{"formula": "Hf3CoRu2B3", "sg": "Amm2, No. 38", "xc": "DFT-PBEsol", "energy of mixing from HfRuB and HfCoB in the P-62m structure [meV/atom]": 6.190}